Computed values

## stannite CuZn₂InS₄ in I4̄2m, #121, +2.4% strain along [110], no Poisson relaxation
DFT-HSE06 results
lowest optical phonon at the zone centre (negative if imaginary): 81.40 cm⁻¹

## Hf₂NiAu in P4mm, #99
DFT-PBEsol results
remark: without LO-TO splitting
highest zone-center phonon frequency: 177 cm-1